DFT results

compound, case, functional, remark, result
"dried amorphous SiO₂ surface with strained, exposed Si and a free OH density of 1.4 nm⁻²", "N atom (in C6H16HfN2; bonded to 2 C and Hf, and to Si of the surface) of reacted Hf(NEtMe)4 (split into C6H16HfN2 (on O and Si) and 2 × C3H8N (on Si)), adsorbate coverage of 0.69 per nm²", HSE06 ΔSCF on r2SCAN+rVV10 geometries, "its lab check passed, but had no case like this; one small patch, and a learned potential made the glass; the surface is metastable, as it has a lower form; other products may be lower", "N 1s BE (vs. E_vac of the adsorbate-free surface, one-point calibration to experiment) 404.64 eV"
(0001)-oriented β-Si₃N₄ with surface concentrations of 6.0 × 10¹⁴ NH₂/cm² and 6.0 × 10¹⁴ NH/cm², "N atom (in C6H20N4Ta; bonded to 2 C and Ta; one of 3 alike) of the adsorbed product of the step N-Ta(NMe2)4* + NH3 → N-Ta(NH2)(NMe2)3* + HNMe2 (earlier: Ta(NMe2)5 binds at N-H and loses NMe2 as HNMe2), adsorbate coverage of 0.67 per nm²", PBEsol ΔSCF on r2SCAN+rVV10 geometries, "its lab check passed, but had no case like this; the product may have lower forms", "N 1s BE (vs. E_vac of the adsorbate-free surface, one-point calibration to experiment) 402.16 eV; N 1s binding energy shift relative to the substrate peak 1.61 eV"